Simulation summary

Within r²SCAN+D3(BJ), Sn$_{4}$SSe$_{6}$Te (space group P3m1, No. 156) (ε_[11$\bar{2}$0] = +3%, uniaxial) is found to have a density of states within about 0.4 eV of the Fermi level of 0.128 states/eV per atom, an energy relative to the unstrained cell of 5.548 meV/atom and a uniaxial stress, positive in tension of 2.244 GPa. Within r2SCAN, Y$_{2}$Ir$_{6}$Al (space group C2/m, No. 12) (at the lattice parameters of Y$_{2}$Pt$_{6}$Al) is found to have a mean distance to the nearest neighbour of 2.667 Å and a mean distance from the Ir site to its first shell of neighbours of 2.822 Å.